{"formula": "R-Nb2O5", "sg": "C2/m, No. 12", "case": "-2% strain applied along the [010] axis", "xc": "DFT-LDA", "strain energy per atom [meV per atom]": 4.093, "σ_uniaxial (tensile > 0) [GPa]": -4.523}
{"formula": "MgCdZn3S5", "sg": "R3m", "case": "+1% uniaxial strain along [1-100]", "xc": "r2SCAN meta-GGA", "strain energy per atom [meV per atom]": 0.495, "σ_uniaxial (tensile > 0) [GPa]": 0.747}
{"formula": "ordered Sr0.5Ca0.5Sb2", "sg": "P-1, No. 2", "case": "(001) plane strained biaxially by +0.5%", "xc": "DFT (PBEsol)", "strain energy per atom [meV per atom]": 0.348, "mean biaxial stress (tension positive) [GPa]": 0.425}
{"formula": "body-centered cubic Na", "case": "(111) plane strained biaxially by -1.5%", "xc": "HISS", "remark": "doubtful: the k-mesh, or the interpolation on it, may be too coarse", "strain energy per atom [meV per atom]": 1.028}
{"formula": "BiSeO", "sg": "I4/mmm", "case": "+2% uniaxial strain along [001], other dimensions held", "xc": "r2SCAN meta-GGA", "strain energy per atom [meV per atom]": 2.757, "σ_uniaxial (tensile > 0) [GPa]": 2.311}
{"formula": "SnHf2S4Se2", "sg": "P-3m1, No. 164", "case": "strained +3.6% in shear between [0001] and [1-100]", "xc": "r2SCAN+D3(BJ)", "strain energy per atom [meV per atom]": 0.709, "τ [GPa]": 0.250}
{"formula": "Cu2AgSbTe4", "sg": "I-42m, No. 121", "case": "(110) plane strained biaxially by -0.75%", "xc": "HSE06 hybrid DFT", "strain energy per atom [meV per atom]": 0.886, "mean biaxial stress (tension positive) [GPa]": -0.638}
{"formula": "NiAs-type BaO", "case": "uniaxially strained by +2.4% along [1-100], zero transverse strain", "xc": "DFT (PBEsol)", "strain energy per atom [meV per atom]": 3.572, "σ_uniaxial (tensile > 0) [GPa]": 2.613}
{"formula": "Ag4Rh", "sg": "I4/m, No. 87", "case": "uniaxially strained by +2.4% along [001], zero transverse strain", "xc": "PET-OMat-S (machine-learned potential)", "strain energy per atom [meV per atom]": 3.925, "σ_uniaxial (tensile > 0) [GPa]": 3.015}
{"formula": "Cd2PbS3", "sg": "Imm2, No. 44", "case": "+1.5% strain applied along the [001] axis", "xc": "r2SCAN meta-GGA", "strain energy per atom [meV per atom]": 0.282, "σ_uniaxial (tensile > 0) [GPa]": 0.221}
{"formula": "Mg3RbCs2H9", "sg": "R-3m, No. 166", "case": "-1% strain applied along the [11-20] axis", "xc": "r2SCAN meta-GGA", "strain energy per atom [meV per atom]": 0.241, "σ_uniaxial (tensile > 0) [GPa]": -0.481}
{"formula": "Hg2GeTe4", "sg": "I-4, No. 82", "case": "strained +2.25% in shear between [001] and [100]", "xc": "vdW-DF3-opt1", "strain energy per atom [meV per atom]": 0.939, "τ [GPa]": 0.418}
{"formula": "beta-Si3N4", "case": "-0.75% strain applied along the [11-20] axis", "xc": "MS1", "strain energy per atom [meV per atom]": 0.798, "σ_uniaxial (tensile > 0) [GPa]": -2.479}
{"formula": "Rb4ClBr3", "sg": "Pm-3m", "case": "+1.2% uniaxial strain along [110]", "xc": "BEEF-vdW", "strain energy per atom [meV per atom]": 0.223, "σ_uniaxial (tensile > 0) [GPa]": 0.160}
{"formula": "ZnSn2PbS4", "sg": "Cm, No. 8", "case": "(100) plane strained biaxially by +1.5%", "xc": "r2SCAN+SOC", "strain energy per atom [meV per atom]": 1.636, "mean biaxial stress (tension positive) [GPa]": 0.669}
{"formula": "CuKH2", "sg": "C2/m, No. 12", "case": "+1% strain applied along the [001] axis", "xc": "PET-MAD-S 1.6+D3(BJ) (machine-learned potential)", "strain energy per atom [meV per atom]": 0.209, "σ_uniaxial (tensile > 0) [GPa]": 0.452}